First-principles data

ScNi2In2 (P-3m1), (11-20)-oriented surface, without spin polarization; r²SCAN+rVV10; workfunction: 4.15 eV
CuMg2InS4 (I-42m); r²SCAN+rVV10; lattice contribution to the thermal conductivity at 300 K, maximized over direction (Boltzmann equation, r2SCAN functional): 9.35 W/(m K)